Calculated properties

Within HSE06, the (110) surface of LaSb [P4/mmm, #123] (17.5 Å thick film) (remark: doubtful: it includes the strain energy of another functional's geometry) is found to have a surface energy γ of 0.69 J/m^2. The (100) surface of Cu2GeSe2Te [Imm2, #44] (8.1 Å thick film) was studied in mBEEF (remark: doubtful: it includes the strain energy of another functional's geometry), where its surface energy γ equals 0.27 J/m^2.